Calculated properties

reaction Ru(PhEt)(chd)* → Ru(cyclo[C(CHCH3)CHCHCHCHCH])(chd)* + H* on Ru(0001) precovered with 3.8 NH per nm², 1.59 nm² cell, PhEt: ethylbenzene, chd: 1,3-cyclohexadiene by harmonic transition-state theory on RPBE//rev-vdW-DF2 (remark: may be too fast, as any rise to the separated fragments isn't counted; the reactant is unbound in this method, so this means little) -> log₁₀ of the forward rate constant k_f (s⁻¹) at 200 °C 7.4, log₁₀ of the forward rate constant k_f (s⁻¹) at 300 °C 8.4, log₁₀ of the forward rate constant k_f (s⁻¹) at 400 °C 9.0
wurtzite AlN with Zn on 16.7% of the cation sites and Zr on 16.7% of the cation sites, (0001) film at -3% biaxial strain, one quasi-random Al32Zn8Zr8N48 cell by r2SCAN+rVV10 -> average Z*_Born(Al) for directions perpendicular to c 2.64 e, average Born effective charge of Al along the c axis 2.74 e, average Z*_Born(Zn) for directions perpendicular to c 1.75 e, average Born effective charge of Zn along the c axis 1.94 e, average Z*_Born(Zr) for directions perpendicular to c 4.02 e, average Born effective charge of Zr along the c axis 4.21 e
amorphous In2O3, O atom (bonded to 4 In; 3.23 Å from the defect) at an O vacancy holding two H (charge 0; as two H on metals; the missing O was bonded to 4 In; nearest metals In at 2.0 Å, In at 2.2 Å, In at 2.3 Å, In at 2.6 Å and In at 3.7 Å) by LAK on r2SCAN geometries (remark: such values missed their lab check; a learned potential made the glass) -> ¹⁷O quadrupolar coupling constant C_Q -2.63 MHz
monoclinic hafnium dioxide (space group P21/c), Zr atom occupying a Hf lattice site adjacent to a vacant O site (Zr_Hf–Va_O), charge 0, on the O site with 4 Hf at 2.14 to 2.25 Å, atom: O with 3 Hf at 2.16 to 2.21 Å and 1 Zr at 2.22 Å, 2.2 Å from the defect by HSE06 ΔSCF on r2SCAN geometries (remark: such values missed their lab check) -> oxygen 1s core-electron binding energy minus its value at the same site in the defect-free lattice 0.03 eV, O 1s core-level binding energy shift relative to the average over O sites in the perfect crystal 0.29 eV
atomic S adsorbed on bare monoclinic ZrO2(-111), coverage 0.75 per nm² by ωB97M-V//r2SCAN+rVV10 (remark: not checked against measurements) -> E_slab+ads − E_slab − E_ads,free -2.67 eV
the reactant complex of the gas-phase oxidative addition Rh(acac)(CO) + SiH2Cl2 → Rh(SiH2Cl)(acac)Cl(CO), singlet; acac: acetylacetonate by r2SCAN-D4//ωB97X-D3(BJ) (remark: not checked against measurements) -> enthalpy at 298 K with respect to the infinitely separated reactants -85.1 kJ/mol
TiCl4 adsorbed on hydroxylated bixbyite Y2O3(111), with 3.1 bridging OH per nm², coverage 0.52 per nm², reacted: split into TiCl3 (on O and Y) and Cl (on Y), 1 Ti-Cl bond opened by ωB97M-V//r2SCAN+rVV10 (remark: not checked against measurements; other products may be lower) -> reactive adsorption energy from the gas (negative if exothermic) -5.20 eV
a-InGaZnO4, H atom (neighbours Zn at 1.69 Å (which has 3 O), Zn at 1.70 Å (2 O); nearest O at 2.85 and 2.89 Å) at an O vacancy holding two H (charge 0; as two H on metals; the missing O was bonded to 1 Ga and 2 Zn; nearest metals Zn at 1.5 Å, Zn at 2.7 Å, Zn at 2.8 Å, Zn at 3.5 Å and Ga at 3.5 Å) by HSE06 on r2SCAN geometries (remark: such values missed their lab check, which had only other elements; a learned potential made the glass; the structure isn't a minimum in HSE06; includes a lasting rearrangement of the glass) -> ²H quadrupole coupling constant C_Q 0.088 MHz, quadrupolar asymmetry 0.01
polar orthorhombic (Pca21) Hf0.5Zr0.5O2 with Er on 6.25% of the cation sites and compensating vacancies on 1.56% of the O sites, (001) thin film under -2% biaxial strain, one quasirandom Hf15Zr15Er2O63 supercell by r2SCAN+rVV10 -> effective coordination of O atoms 3.4, average first-shell bond length of O 2.124 angstrom
methylated a-SiO2 slab modeling SiOCH, bearing 2.8 Si-CH3 groups and 1.4 OH groups per nm², reaction PH2(tBu) → C4H10P* + H* (by P-H scission, with the H going to the surface's O, opening one of the surface's Si-O bonds; PH2(tBu) = (tert-butyl)phosphine), surface cell area 1.45 nm², p = 10 Pa by transition-state theory on r2SCAN+rVV10 (remark: this method missed its lab check on sticking probabilities; one patch of a glass that a learned potential made; the slab may have a lower form; with estimated vibrations) -> lg(A/s⁻¹) for the forward reaction of the adsorbed reactant, T = 250 °C 11.2, log10 k_fwd (k_fwd in s⁻¹, adsorbed reactant) at 250 °C -17.4
the gas-phase dissociative electron attachment e⁻ + CuCp(PH3) → Cu(PH3)⁻ (as loosely held pieces) + Cp by PBE0-D3(BJ)//ωB97X-D3(BJ) (remark: not checked against measurements) -> thermodynamic threshold energy at 0 K 2.68 eV
the gas-phase dissociative electron attachment e⁻ + SiCl2Br2 → SiCl2Br + Br⁻ by r2SCAN-D4//ωB97X-D3(BJ) (remark: not checked against measurements) -> thermodynamic threshold energy at 0 K 0.43 eV